formula	space group	system	functional	remark	result
BN	F-43m	B on N's site, charge +1, spin 1/2, about Cs symmetry	HSE06	the ground state is unsure	net spin on all the B atoms 0.73 electrons; net spin on all the N atoms 0.27 electrons
4H-silicon carbide	-	Ge$_{\mathrm{Si}}$-B$_{\mathrm{Si}}$ pair, 4H phase, net charge 0, total spin 1/2, both on silicon h sites, approximate point group C1	HSE06	-	net spin on all the B atoms 0.03 electrons; net spin on all the C atoms 0.92 electrons; net spin on all the Ge atoms 0.00 electrons; net spin on all the Si atoms 0.06 electrons